Simulation summary

With r2SCAN+rVV10 with HSE06 band edges, we obtain for Sr_Ca in trigonal Ca₂Se₃Sr (space group No. 164) (in the growth that favours it most) a formation energy with the Fermi level at midgap of 0.08 eV.